Compound & Space group & Case & Method & Remark & Result & observed \\
\hline
CsRbMg2F6 & P-6m2 & - & PBE & - & E$_{form}$ -3.21 eV per atom & - \\
LuTaO4 & P-4m2 & - & PBE & doubtful: it includes the strain energy of another functional's geometry & E$_{form}$ -3.12 eV per atom & - \\
cubic barium bismuthate & Fm-3m & - & r2SCAN & - & density of states within about 0.2 eV of the Fermi energy 0.052 states/eV per atom; total energy with respect to the C2/m structure 22.65 meV per atom & - \\
ordered In$_{0.5}$Al$_{0.5}$N & P3m1 & +0.5% (0001) biaxial strain & GW (G0W0@PBEsol) & - & calculated band gap 1.95 eV & In0.5Al0.5N (alloy, wurtzite, P63mc): optical gap = 2.56 eV (film, sputtered on sapphire, degenerate n-type 10^20-10^21 cm-3, Burstein-Moss shifted) \\